| compound | symmetry | theory | result |
|---|---|---|---|
| ScPt₂Ba₃O₉ | P3̄m1 | r2SCAN meta-GGA | O 2p orbital occupancy per atom 5.1; centroid of the occupied O 2p PDOS (E_F = 0) -2.87 eV |
| Cs₈O₃Br₂ | C2/m | r2SCAN+rVV10 | ΔE_hull 59 meV atom⁻¹; energy of cohesion 2.79 eV per atom; calculated density 4.07 g/cm^3 |